r²SCAN predicts that Sc4S3 (Pm-3m) has a ρ of 3.39 g/cm^3, an energy above the convex hull of competing phases of 65 meV/atom, a cohesive energy of 5.32 eV atom⁻¹ and a density of states at the Fermi energy of 0.53 per eV per atom.
r2SCAN+U predicts that Ag₂CuTiO₄ (P2/m) has a formation enthalpy of -1.52 eV atom⁻¹.